First-principles data

InGaZnO4 (amorphous, low density, 4.75 g/cm³), O atom (bonded to 2 In, 1 Ga and 1 Zn; 3.98 Å from the defect) at interstitial H (charge +1; as a hydroxyl; nearest metals Zn at 2.5 Å, In at 2.6 Å, Ga at 2.6 Å, Zn at 2.6 Å and Zn at 2.8 Å)
functional: DFT-r2SCAN
remark: such values missed their lab check; a learned potential made the glass; includes a lasting rearrangement of the glass; the sign means little, as η is near 1
¹⁷O quadrupole coupling C_Q (eQV_zz/h): 2.45 MHz
asymmetry parameter of the nuclear quadrupole interaction: 0.95

non-crystalline SiO2 with free OH at an areal density of 1.4 nm⁻², etch step (*O)2SiF2 + HF(g) → (*O)SiF3 + *OH (HF breaking the Si-O back bond; once the site has reacted with 1 HF), at the Si atom initially bonded to two F (1.58, 1.58 Å) and two O (1.59, 1.60 Å), 1.60 Å bond cleaved, 1.45 nm² surface cell
functional: transition-state theory on rev-vdW-DF2//r2SCAN+rVV10
remark: r2SCAN+rVV10 missed its lab check on barriers; one patch of a glass that a learned potential made; one site of one small amorphous model; the surface is metastable, as it has a lower form
log10 of the reaction rate per free site in s⁻¹ from the gas phase at 1 Torr and 25 °C: -5.1
log10 of the reaction rate per free site in s⁻¹ from the gas phase at 1 Torr and 250 °C: -1.9
log10 of the reaction rate per free site in s⁻¹ from the gas phase at 1 Torr and 600 °C: -0.1
decadic logarithm of the barrier-crossing rate constant in s⁻¹ from the adsorbed state at 25 °C: -1.7
decadic logarithm of the barrier-crossing rate constant in s⁻¹ from the adsorbed state at 250 °C: 4.2
decadic logarithm of the barrier-crossing rate constant in s⁻¹ from the adsorbed state at 600 °C: 7.3

monoclinic HfO2 (space group P21/c), C_{i} center, charge +1, C1 symmetry, local vibrational mode: the 2nd highest of 2, an asymmetric O-C-O stretch
functional: DFT-r2SCAN
remark: its lab check passed, but had no case like this
harmonic vibrational frequency shift on substituting ¹³C for the defect's ¹²C: -19.1 cm-1